Calculated properties

DFT (r2SCAN) gives HfMnAl (space group Imma) an atomic volume of 16.7 A^3/atom. r²SCAN+U+rVV10 predicts that CuTiF6 (space group P-1) has an atomic volume of 12.0 A^3/atom. DFT (r2SCAN) predicts that clinosafflorite (CoAs<sub>2</sub>) has a formation enthalpy of -0.28 eV per atom. As measured, it has a formation enthalpy of -92.1 kJ/mol. DFT (r2SCAN) gives orthorhombic magnesium scandium chromium sulfide MgScCrS<sub>4</sub>(110) surface (space group #74) (remark: may be polar) a specific surface energy of 0.81 J m-2.